GGA-PBE gives Zn_Si in ordered PtGe0.5Si0.5 in Pmc21 (sublattice concentration 1/8) an a of 3.676 Å, a b lattice parameter of 6.130 Å, a lattice parameter c of 5.731 Å, an avg. dopant–NN distance (8 neighbors) of 2.746 Å and a change in average atomic volume of -0.147 %.

GGA-PBE predicts that Sb_Sn in Mg2SnSiN4 in I-4 (sublattice concentration 1/4) has an a of 4.749 Å, a lattice parameter c of 8.934 Å, an avg. dopant–NN distance (4 neighbors) of 2.116 Å and a change in average atomic volume of 0.964 %.

GGA-PBE predicts that Zr4CdAlC2 in P-6m2 (under -0.75% of biaxial strain in the (0001) plane) has an a of 3.296 Å and a lattice parameter c of 15.07 Å.

GGA-PBE predicts that rhombohedral Sb in R-3m has an a of 4.379 Å, a lattice parameter c of 11.48 Å, a ρ_calc of 6.365 g/cc, a mean nearest-neighbour distance of 2.954 Å and a minimum interatomic distance of 2.954 Å. In the lab, it shows a = 4.307, c = 11.273 Å (A7, 299 K) and a density of 6.6 g/cm³ (rhombohedral).

rev-vdW-DF2 predicts that Sb_W in TaWTe4 in P-6m2 (sublattice concentration 1/4) has an a of 3.684 Å, a lattice parameter c of 13.61 Å, an avg. dopant–NN distance (6 neighbors) of 2.957 Å and a change in average atomic volume of 1.730 %.

GGA-PBEsol gives N_O (next to 2 Ga and 2 In) in InGaO3 in R32 (doped with 8.33% nitrogen) an a of 5.292 Å, a lattice parameter c of 13.97 Å, an avg. dopant–NN distance (4 neighbors) of 2.094 Å and a change in average atomic volume of 0.895 %.

GGA-PBEsol gives EuGaAl2As in P3m1 an a of 4.225 Å and a lattice parameter c of 6.980 Å.

GGA-PBE predicts that O_N (4-fold site) in CdSiN2 in R3m (sublattice concentration 1/14) has an a of 3.158 Å, a lattice parameter c of 17.50 Å, an average nearest-neighbor distance at the doped site of 1.599 Å and a change in average atomic volume of 0.418 %.

GGA-PBEsol gives TaFeSb in I-4m2 (at a (001) biaxial strain of -0.5%, indices referred to the ordered structure's axes) an a of 4.142 Å and a lattice parameter c of 5.907 Å.

GGA-PBEsol gives InGaNAs in R3m an a of 3.754 Å and a lattice parameter c of 18.51 Å.

GGA-PBE predicts that ordered Zr0.5Ti0.5Si2 in F222 has an a of 4.971 Å, a b lattice parameter of 8.513 Å and a lattice parameter c of 8.791 Å.

rev-vdW-DF2 predicts that MnFeCl4 in C2/m has an a of 11.80 Å, a b lattice parameter of 3.568 Å, a lattice parameter c of 6.239 Å, a ρ_calc of 3.244 g/cc, a mean nearest-neighbour distance of 2.479 Å and a cell angle beta (conventional cell) of 100.1 deg.

GGA-PBEsol predicts that Ga_Sn (site 1 of 2) in Ba2SrSn3O9 in P4/mmm (sublattice concentration 1/6) has an a of 4.085 Å, a lattice parameter c of 12.24 Å, an avg. dopant–NN distance (6 neighbors) of 2.001 Å and a change in average atomic volume of -1.472 %.

GGA-PBEsol gives HfZrTi2O8 in I-4 an a of 4.937 Å, a lattice parameter c of 10.37 Å, a ρ_calc of 6.485 g/cc, a mean nearest-neighbour distance of 1.894 Å and an average distance between Ti and its 4 nearest neighbours of 1.847 Å.

GGA-PBEsol predicts that Al_Ge in ordered Ge1.5Si1.5N4 in P-6 (sublattice concentration 1/6) has an a of 7.859 Å, a lattice parameter c of 2.991 Å, an avg. dopant–NN distance (4 neighbors) of 1.843 Å and a change in average atomic volume of 0.340 %.

GGA-PBEsol gives a (001) film of Sc2InN3 (about 10 Å thick ({110} on the underlying cubic axes)) an a of 3.220 Å, a b lattice parameter of 4.539 Å, a mean nearest-neighbour distance of 2.136 Å and a separation of the outermost nuclei along the surface normal of 8.040 Å.